DFT results

1. mercury(II) metavanadate in C2/m, monoclinic: a fit to the RPA's screening (on r2SCAN's bands) range-separation parameter of the model dielectric function 1.39 Å⁻¹
2. Ta3Zn3C in Fd-3m: r²SCAN rigidity modulus 127 GPa, E-modulus 312 GPa
3. Sn4Sb in R-3m: r²SCAN phonon-limited resistivity at 300 K along the most conductive direction (r2SCAN) 17.10 uOhm cm, r2SCAN electrical resistivity anisotropy ratio (max/min) 1.34, r2SCAN electron-phonon resistivity at 77 K in the Ziman approximation 4.02 uOhm cm, phonon-limited (1/ρ)(dρ/dT) at T = 300 K from r2SCAN 0.342 % per K, τ_Drude (300 K, r2SCAN) 5.2 fs, ħω_p (r²SCAN) 7.09 eV
4. GaZnHgCuTe4 in I-4, tetragonal, temperature: 300: Boltzmann equation in r2SCAN r2SCAN BTE lattice thermal conductivity at 300 K, averaged over x, y and z 2.72 W/mK, lattice thermal conductivity along the least conductive direction at 300 K (BTE, r2SCAN) 2.35 W/mK, κL anisotropy (max/min) at 300 K from the r²SCAN phonon BTE 1.23, r2SCAN BTE mode-averaged phonon linewidth normalized by frequency at 300 K 1.84 %, fraction of the phonon thermal conductivity carried by interband tunneling at 300 K (r2SCAN BTE) 2.86 %
5. scandium nickel carbide (ScNiC2) in P4/nmm, tetragonal: r²SCAN bulk modulus B0 197 GPa
6. silver nickel oxide (Ag2NiO3) in Cm, monoclinic, (110)-oriented surface, no spin: r²SCAN specific surface energy 0.83 J/m^2
7. iron cobalt boride (Fe5CoB2) in I-4m2, tetragonal: r²SCAN maximum local moment m_max 2.99 Bohr magnetons, magnetization 2.14 T, magnitude of the spin polarization at the Fermi level 1 %, energy by which FM order is favored over the best competing order 20 meV per magnetic atom
8. Tl3SbS3 in R3m: HSE06 calculated minimum direct band gap 1.93 eV
9. barium gold indium oxide (Ba3Au3InO6) in R-3m, rhombohedral: r²SCAN average screening-induced shift of the oxygen 1s level 1.20 eV
10. tetragonal lithium metaborate: r²SCAN magnetic moment 0.00 Bohr magnetons per atom
11. Nb-Al compound NbAl5 in P-62c, hexagonal: r²SCAN rigidity modulus 47 GPa, E-modulus 124 GPa
12. Os3Sc3Ge2B in Pnma, orthorhombic: Meep, on r2SCAN 365 nm extinction ratio as a wire-grid polarizer 30.6 dB, pass-axis transmittance of the wire grid at 365 nm 65 %
13. Ge13Se3 in Pmma, orthorhombic: HSE06 average volume per atom 26.1 Å³/atom
14. Ruddlesden-Popper Mn2Sr3O7: r²SCAN bulk modulus B0 154 GPa
15. MnLaAsO6 in P312, trigonal, temperature: 300: Boltzmann equation in r2SCAN r2SCAN BTE mode-averaged phonon linewidth normalized by frequency at 300 K 1.02 %, fraction of the phonon thermal conductivity carried by interband tunneling at 300 K (r2SCAN BTE) 2.44 %
16. scandium niobium carbide (ScNbC2) in R-3m, rhombohedral, (10-14)-oriented surface: PBEsol workfunction 4.27 eV